| Compound | Space group | Theory | Result |
|---|---|---|---|
| V2Ni8As | C2/m | r2SCAN | occupation n_4p per As atom 3.8; band center ε_4p − EF of occupied As states -5.55 eV |
| zircon (ZrSiO4) | - | r2SCAN | occupation n_4d per Zr atom 1.7; occupied Zr 4d band centre relative to the VBM -3.42 eV; occupation n_3p per Si atom 0.8; occupied Si 3p band centre relative to the VBM -4.14 eV; occupation n_2p per O atom 5.0; occupied O 2p band centre relative to the VBM -2.55 eV |
| IrPt3Sb8 | R-3 | r2SCAN | occupation n_5d per Ir atom 8.2; band center ε_5d − EF of occupied Ir states -2.62 eV; occupation n_5d per Pt atom 9.0; band center ε_5d − EF of occupied Pt states -3.68 eV; occupation n_5s per Sb atom 1.7; band center ε_5s − EF of occupied Sb states -9.21 eV |
| Y3IrPtIn3 | P-6 | r2SCAN | occupation n_5s per In atom 1.1; band center ε_5s − EF of occupied In states -5.71 eV; occupation n_5p per In atom 2.2; band center ε_5p − EF of occupied In states -2.45 eV |
| Y10Ga3Bi3 | P-62m | r2SCAN | occupation n_4d per Y atom 2.0; band center ε_4d − EF of occupied Y states -1.64 eV; occupation n_4s per Ga atom 1.2; band center ε_4s − EF of occupied Ga states -6.00 eV; occupation n_4p per Ga atom 2.6; band center ε_4p − EF of occupied Ga states -1.36 eV |
| Sr3Mg4Sn4 | Immm | r2SCAN | occupation n_5s per Sn atom 1.7; band center ε_5s − EF of occupied Sn states -7.60 eV; occupation n_5p per Sn atom 4.3; band center ε_5p − EF of occupied Sn states -2.17 eV |
| Na2(HPO3F)2·5H2O | C2/c | r2SCAN+rVV10 | occupation n_1s per H atom 0.4; occupied H 1s band centre relative to the VBM -5.95 eV; occupation n_3p per P atom 1.1; occupied P 3p band centre relative to the VBM -4.84 eV; occupation n_2p per O atom 5.0; occupied O 2p band centre relative to the VBM -2.45 eV |
| RbIr(PO4)2 | R-3 | r2SCAN | occupation n_2p per O atom 5.0; band center ε_2p − EF of occupied O states -3.87 eV |
| Sc5RhAu4 | P4/mmm | r2SCAN | occupation n_3d per Sc atom 1.8; band center ε_3d − EF of occupied Sc states -2.50 eV; occupation n_4d per Rh atom 8.5; band center ε_4d − EF of occupied Rh states -2.81 eV; occupation n_5d per Au atom 9.6; band center ε_5d − EF of occupied Au states -5.24 eV |
| LaHfPd4Al2 | P-6m2 | r2SCAN | occupation n_5d per La atom 2.0; band center ε_5d − EF of occupied La states -2.37 eV; occupation n_4f per La atom 0.2; band center ε_4f − EF of occupied La states -2.28 eV; occupation n_5d per Hf atom 2.8; band center ε_5d − EF of occupied Hf states -2.84 eV |
| La7GeN5 | Cmcm | r2SCAN | occupation n_5d per La atom 1.6; band center ε_5d − EF of occupied La states -2.34 eV; occupation n_4f per La atom 0.2; band center ε_4f − EF of occupied La states -2.25 eV; occupation n_4s per Ge atom 1.4; band center ε_4s − EF of occupied Ge states -7.82 eV |
| Cs2MnBr2Cl4 | I4/mmm | r2SCAN+U+rVV10 | occupation n_3p per Cl atom 5.5; occupied Cl 3p band centre relative to the VBM -1.87 eV |